| formula | case | functional | remark | transition level below conduction band (+1/-1) [eV] |
|---|---|---|---|---|
| substitutional Cl at the O site in amorphous InGaZnO4 quenched at 270 K/ps | 4-fold O site, pre-defect distances 1.87/1.98 Å to Zn and 2.08/2.22 Å to In | HISS | a learned potential made the glass; not checked against measurements; one site in one model; one of its charges may have a lower form; includes a lasting rearrangement of the glass | -0.39 |